First-principles data

1. Ir₃CuAl₄(110) [#123], thickness t = 4.2 Å: HSE (remark: doubtful: it includes the strain energy of another functional's geometry) surface energy 2.1 J m-2
2. TiW8 [I4/mmm], (100) surface, 9.5 Å film: PET-OMAD-S (machine-learned potential) surface energy 4.3 J m-2
3. FeCu2Al4 [R-3m], (0001) surface, 6.6 Å film: SevenNet-0 (machine-learned potential) surface energy 1.0 J m-2
4. CaAuGa [C2/m], (100) surface, 7.7 Å film: HSE (remark: doubtful: it includes the strain energy of another functional's geometry) surface energy 1.0 J m-2
5. Ta₁₀Ge₇(101̄1) [#162], thickness t = 8.4 Å: r²SCAN surface energy 1.9 J m-2
6. Pu₂Ni₂Sn(100) [#127], thickness t = 7.0 Å: HSE (remark: not the ground state; doubtful: it includes the strain energy of another functional's geometry) surface energy 1.2 J m-2
7. CsTlZn2Sb2 [P-3m1], (11-20) surface, 4.5 Å film: GGA-PBEsol surface energy 0.4 J m-2
8. Sc₂TiO₅(001) [#63], thickness t = 15.0 Å: r2SCAN+D3(BJ) surface energy 1.4 J m-2